DFT results

harmonic transition-state theory on rev-vdW-DF2 run on reaction Mo((CH3)3CN)2(N(CH3)2)2* → Mo((CH3)3CN)2(N(CH3)2)* + N(CH3)2* on Mo(110) precovered with 4.6 NH per nm², periodic surface cell of 1.75 square nanometres (remark: this method missed its lab check on clean surfaces' barriers; may be too fast, as any rise to the separated fragments isn't counted) finished: log10(k1/s⁻¹), forward step, T = 200 °C = 8.8, log10(k1/s⁻¹), forward step, T = 300 °C = 9.6, log10(k1/s⁻¹), forward step, T = 400 °C = 10.1, log10 of the reactive uptake coefficient at 300 °C, excluding site blocking by the layer = 0.0